Calculated properties

gaseous [ZnMeCl]2
functional: PBE0-D3(BJ)
Zn-L bond length (L bound through C): 1.931 Å
minimum Zn-Cl distance from the central atom to a ligand: 2.314 Å
upper end of the range of central Zn to ligand Cl distances: 2.319 Å
central Zn atomic charge from intrinsic atomic orbitals: 1.26 e
Bader charge of the central Zn atom: 0.97 e
separation of the two central atoms: 3.231 Å

CCN adsorbed on Si-terminated TaSi2(10-12)
functional: optB88-vdW//rev-vdW-DF2
remark: the same calculation in rev-vdW-DF2 missed its lab check; the surface itself rearranges
formation energy relative to CH4(g), NH3(g) and H2(g): 2.96 eV

cubic Al3Sc in Pm-3m, cubic, Sc vacancy defect
functional: RPBE + dilute-defect thermodynamics with r2SCAN vibrations
remark: the same calculation in r2SCAN missed its lab check on diffusion in compounds
log10 of the equilibrium defect concentration per lattice site at 400 °C in the stoichiometric crystal: -8.4
log10 of the equilibrium defect concentration per lattice site at 400 °C with 0.2 at.% excess Al: -2.7
log10 of the equilibrium defect concentration per lattice site at 400 °C with 0.2 at.% excess Sc: -13.9

3-layer WSe2 slab with the stacking sequence AbA BcB AbA, stacking listed bottom to top, anions in uppercase, symmetric dual-gate doping, electronic temperature 300 K, fixed atomic positions
functional: r2SCAN+rVV10
remark: not checked against measurements
fraction of the 2DHG in layer 1 from the bottom at sheet density ps = 0.3×10¹³ cm⁻²: 0.20
fraction of the 2DHG in layer 2 from the bottom at sheet density ps = 0.3×10¹³ cm⁻²: 0.60
fraction of the 2DHG in layer 3 from the bottom at sheet density ps = 0.3×10¹³ cm⁻²: 0.20
fraction of free carriers localised on layer 1 from the bottom at an electron concentration of 0.3×10¹³ cm⁻²: 0.30
fraction of free carriers localised on layer 2 from the bottom at an electron concentration of 0.3×10¹³ cm⁻²: 0.40
fraction of free carriers localised on layer 3 from the bottom at an electron concentration of 0.3×10¹³ cm⁻²: 0.30

the reaction TaBr5* + H* → TaBr4* + HBr* on Al-terminated Al3Ta(110)
functional: r2SCAN+rVV10//rev-vdW-DF2
remark: this method puts whole depositions too far uphill
reaction energy for separately adsorbed reactants and products: 0.40 eV

gas-phase reaction SiMe3(NC4H8) + H2O → SiMe3(OH) + pyrrolidine, NC4H8: pyrrolidino
functional: PBE0-D3(BJ)
remark: not checked against measurements; the barrier from the reactants' complex may be much higher
enthalpy of activation, ΔH‡, at T = 298 K for a single step, with separated reactants as the zero of enthalpy: 73.9 kJ/mol
entropy of activation at 298 K and 1 bar (elementary step, from separated reactants): -165 J/(mol K)

electron-induced dipolar dissociation of gaseous TiCl2Br into Cl⁻ and TiClBr⁺
functional: PBE0-D3(BJ)//ωB97X-D3(BJ)
remark: not checked against measurements
0 K thermochemical threshold energy: 8.93 eV

amorphous 1:2:1 indium-gallium-zinc oxide, O atom (bonded to 1 In and 2 Ga; 3.03 Å from the defect) at an O vacancy holding one H (charge -1; as H on metal; the missing O was bonded to 1 In, 2 Ga and 1 Zn; nearest metals Zn at 1.8 Å, In at 2.2 Å, Ga at 2.4 Å, Ga at 3.1 Å and Zn at 3.4 Å)
functional: DFT-r2SCAN
remark: not checked against measurements; a learned potential made the glass; it may ionize in a larger cell; metals trap two of the electrons, and in HSE06 such forms are almost never as stable as charge +1; without the cell's charged background, about 0.2 eV higher per unit of positive charge; with the core hole its sign may differ
O 1s binding energy shift without final-state effects, relative to the O average in the defect-free film: 0.20 eV
O 1s binding energy shift without final-state effects, relative to the same atom in the absence of the defect: 0.34 eV

clean molybdenum (110) surface, ordered monolayer of the amine C4H11N (R-NH2 → RNH2*, R = butyl), grafting density 4.77 molecules/nm², 1 per simulation cell
functional: rev-vdW-DF2
remark: not checked against measurements
reaction energy per molecule relative to the uncoated surface and gas-phase molecules (negative = favorable): -1.30 eV
monolayer formation energy per unit area from the uncoated surface and the gas (negative if favourable): -6.2 eV/nm²
WF of the uncoated surface: 4.83 eV

oxygen vacancy near the a-Al2O3/a-InGaZnO4 interface, 2.4 Å into the amorphous InGaZnO4 from interface 1, total charge 0, reaction: the O vacancy + H2 → 2 H on its cations
functional: DFT-HSE06
remark: one path at one site in one model; the reactants have a lower arrangement; not checked against measurements
energy of the reaction-path starting point relative to the neutral site and H2 at infinite separation: 1.11 eV

A-La2O3, B on the O site, substitutional site 1a, first coordination shell 6 × La and 6 × O, average site-to-neighbour distance 2.94 Å
functional: DD-RSH-CAM
remark: r2SCAN misplaces the host's 4f levels; an unsure finite-size correction; the host's gap may be too wide
(5+/3+) transition level above the valence band: 4.31 eV
(5+/3+) transition level below the conduction band: 1.97 eV

the gas-phase dissociative electron attachment e⁻ + Te(OH)(OiPr) → Te(OiPr) + OH⁻
functional: r2SCAN-D4//ωB97X-D3(BJ)
remark: not checked against measurements
0 K thermochemical threshold energy: 1.15 eV

bare Ir(111), Cl atom (in BCl2; bonded to B) of the adsorbed product of the step BCl3 → BCl2* + Cl*, coverage 0.98 per nm²
functional: PBEsol ΔSCF on r2SCAN+rVV10 geometries
remark: its lab check passed, but had no case like this; the product may have lower forms
Fermi-referenced Cl 2p3/2 XPS binding energy calibrated to a single measured peak: 198.39 eV

4H-SiC, interstitial He (He_i) diffusion, path: the lowest for long-range travel within one plane, charge 0
functional: DFT-r2SCAN
remark: a rival form or path lies close; not checked against measurements
lowest principal value of the elastic dipole difference, saddle point minus orientation-averaged ground state (positive = expansive): -5.0 eV
middle principal value of the elastic dipole difference between the transition state and the orientational average of the ground state, positive for expansion: 5.6 eV
largest eigenvalue of ΔPij = Pij(saddle) − ⟨Pij(ground state)⟩ averaged over orientations (positive for lattice expansion): 8.7 eV

reaction Ti(CH3)Cl3(g) + 7/2 SiH4(g) → TiSi2(s) + 3/2 SiCl2(g) + 13/2 H2(g) + CH4(g)
functional: r2SCAN+rVV10//rev-vdW-DF2
remark: this method missed its lab check, putting depositions too far uphill
reaction energy from total electronic energies: 1.25 eV
reaction Gibbs energy at 200 °C with all gaseous species at partial pressures of 1 bar: -1.24 eV
reaction Gibbs energy at 300 °C with all gaseous species at partial pressures of 1 bar: -1.73 eV
reaction Gibbs energy at 400 °C with all gaseous species at partial pressures of 1 bar: -2.22 eV

gas-phase electron-impact dissociative ionization CF3CH2CH3 + e⁻ → CH3⁺ + CF3CH2 + 2e⁻, parent molecule: 1,1,1-trifluoropropane
functional: CCSD(T)//ωB97X-D3(BJ)
0 K thermochemical threshold energy: 13.78 eV

amorphous 1:3:6 indium-gallium-zinc oxide, In atom (bonded to 5 O; to 6 O without the defect; 2.02 Å from the defect) at an O vacancy (charge +2; the missing O was bonded to 2 In, 1 Ga and 1 Zn; nearest metals In at 2.0 Å, Zn at 2.2 Å, Ga at 2.3 Å, In at 2.7 Å and Zn at 3.3 Å)
functional: LAK on r2SCAN geometries
remark: such values missed their lab check, which had only other elements; a learned potential made the glass; includes a lasting rearrangement of the glass
¹¹⁵In C_Q: -355 MHz

Ru at an Al site of the [1-10] Σ9 (221) symmetric tilt grain boundary in RuAl with the CsCl structure, substituting on the most open Al site, one antisite atom per 0.80 nm²
functional: DFT-r2SCAN
remark: not checked against measurements
solute binding energy relative to a substitutional site in bulk RuAl, negative if bound: -0.17 eV

sublimation In2(CH2SiMe3)4(OSiMe3)2(s) → In2(CH2SiMe3)4(OSiMe3)2(g) (CH2SiMe3 has SMILES C[Si](C)(C)[CH2-]), molecular crystal, SG P-1, 2 f.u./primitive cell
functional: r2SCAN+rVV10//rev-vdW-DF2
remark: the same calculation in rev-vdW-DF2 missed its lab check on differences between like compounds
energy of sublimation in the static-lattice approximation: 155.3 kJ/mol
enthalpy of sublimation at 298 K, estimated as the static sublimation energy minus 2RT: 150.3 kJ/mol

zinc blende Al0.75Sc0.25N with Mg on 6.25% of the cation sites and compensating vacancies on 2.08% of the N sites, stress-free, one quasi-random Al33Sc12Mg3N47 cell
functional: r2SCAN+rVV10
remark: not checked against measurements
lattice parameter a: 4.509 Å

amorphous 5:1:6 indium-gallium-zinc oxide, O atom (bonded to 1 In and 3 Zn; 2.61 Å from the defect) at an O vacancy (charge +2; the missing O was bonded to 2 In and 1 Zn; nearest metals Zn at 2.1 Å, In at 2.4 Å, In at 2.4 Å, Zn at 3.0 Å and In at 3.3 Å)
functional: DFT-r2SCAN
remark: not checked against measurements; a learned potential made the glass; includes a lasting rearrangement of the glass; without the cell's charged background, about 0.2 eV higher per unit of positive charge; with the core hole its sign may differ
O 1s binding energy shift without final-state effects, relative to the O average in the defect-free film: 0.12 eV
O 1s binding energy shift without final-state effects, relative to the same atom in the absence of the defect: 0.57 eV

wurtzite AlN with 8.33% Sc on the cation sublattice, (0001) film, in-plane biaxial strain +3%, a single quasi-random Al44Sc4N48 configuration
functional: DFT (LDA)
remark: not checked against measurements
static dielectric constant in the c-plane, strain-clamped: 9.02
static dielectric tensor component ε33 at fixed strain: 11.67

single Ir adatom at a close-packed step of Ta(110)
functional: DFT-PBEsol
remark: the same calculation in r2SCAN+rVV10 missed its lab check on metal adatoms
adsorption energy at the base of the step, with respect to an isolated atom (negative means binding): -9.522 eV

a-Al2O3 with 7.2 F/nm², top Al atom (originally bonded to 2 O and 2 F) carrying 3 OCH3 (the surface has 3 F fewer), surface unit cell of 1.11 nm²
functional: r2SCAN+rVV10
remark: a state may be metastable; one patch of a glass that a learned potential made; the surface is metastable, as it has a lower form
atomic charge of Al from Bader analysis: 2.58 e
total ligand charge by Bader partitioning: -2.58 e
displacement of the Al atom away from the surface: 0.68 Å
shortest aluminum–surface bond length: 1.75 Å
number of unbroken bonds between the Al atom and the surface: 1